Computed values

KUCuTe3 (Cmcm) | LDA | volume 29.0 Å³/atom
Bi2RuFeO6 (#12) | MACE-MPA-0 (machine-learned potential) | volume 13.1 Å³/atom